{"formula": "sodium protactinium oxide (NaPaO3)", "sg": "R3c", "case": "(11-26) face", "xc": "r2SCAN+rVV10", "surface energy [J/m2]": 1.40}
{"formula": "Ca2NiRu2 intermetallic", "sg": "R-3m", "xc": "DFT (PBEsol)", "energy of formation [eV/atom]": 0.17}
{"formula": "Zr2KO2N", "sg": "P6_3/mmc", "xc": "r2SCAN meta-GGA", "bulk modulus [GPa]": 131}
{"formula": "Cd2OS", "sg": "I-42d", "case": "(101) face", "xc": "r2SCAN meta-GGA", "surface energy [J/m2]": 0.71}